DFT results

compound & symmetry & system & functional & remark & wavenumber of the lowest-lying optical phonon at the Brillouin zone centre (negative if imaginary) [cm-1] \\
\hline
Ag$_2$Ba$_2$O$_2$Te$_2$Zn & I4/mmm, no. 139 & - & GGA-PBEsol & - & 48.50 \\
AgAu$_2$Ni$_3$Pb$_2$ & Amm2, no. 38 & - & PET-OMat-S (machine-learned potential) & - & 32.35 \\
Ba$_3$CaO$_8$Sn$_2$ & P$\bar{3}$m1, no. 164 & - & MACE-MPA-0 (machine-learned potential) & - & -110.2 \\
C$_2$LiO$_6$Ru & R$\bar{3}$, no. 148 & - & GGA-PBEsol & - & 226.4 \\
FeSi$_2$Ti$_2$ & C2/m, no. 12 & - & PET-OMat-S (machine-learned potential) & - & 142.2 \\
Mg$_2$O$_5$Zn$_3$ & Imm2, no. 44 & - & MACE-MPA-0 (machine-learned potential) & - & 82.78 \\
Cu$_3$Ir$_2$Ni & Pmmm, no. 47 & - & HSEsol & - & 78.52 \\
Nb$_3$Pd & Pm$\bar{3}$n, no. 223 & - & SevenNet-0 (machine-learned potential) & - & 87.77 \\
AlTa$_2$W$_8$ & C2/m, no. 12 & - & GGA-PBEsol & - & 88.84 \\
Pb$_7$Sc$_3$ & Cmmm, no. 65 & - & PET-OMat-S (machine-learned potential) & - & 20.35 \\
As$_2$S$_7$ & P$\bar{1}$, no. 2 & - & PET-OMAD-S+D3(BJ) (machine-learned potential) & - & 45.06 \\
C$_6$H$_3$Cl$_2$NO$_2$ & P2$_1$/m, no. 11 & under 4 GPa & rVV10 & - & 33.21 \\
PtPdAgIn & Pmmm & - & PET-OMAD-S (machine-learned potential) & - & 94.03 \\
CoFe$_{10}$Pt & P$\bar{1}$, no. 2 & - & PET-OMat-S (machine-learned potential) & - & 120.0 \\
As$_4$CdSi$_2$Zn & I$\bar{4}$, no. 82 & - & PBEsol+D3 & - & 47.38 \\
SSeTi & - & 2D sheet, in-plane uniaxial ε = +2%, ⊥ shortest lattice translation & GFN1-xTB (tight binding) & - & 143.4 \\
NbTaZr & P3m1, no. 156 & - & MACE-MPA-0 (machine-learned potential) & - & 92.15 \\
Co$_2$Mn$_3$Ni$_7$ & Pmmm, no. 47 & - & PET-OMat-S (machine-learned potential) & - & 112.0 \\
Ca$_4$Hf$_3$O$_{10}$ & I4/mmm, no. 139 & - & GGA-PBEsol & - & -154.3 \\
CoPtSi & P6$_3$/mmc, no. 194 & - & SevenNet-l3i5 (machine-learned potential) & - & -122.8 \\
C$_{10}$H$_{14}$FeN$_4$O$_{12}$ & P$\bar{1}$, no. 2 & under 8 GPa & r2SCAN+rVV10 & - & 75.92 \\
Li$_2$Rb$_2$SeTe & P4mm, no. 99 & - & SevenNet-0 (machine-learned potential) & - & 53.02 \\
RuCo4Ni3 & Pmm2 & - & r2SCAN meta-GGA & doubtful & 62.31 \\
HgPb$_2$SeTe$_2$ & I4/mmm, no. 139 & - & GGA-PBEsol & - & -52.08 \\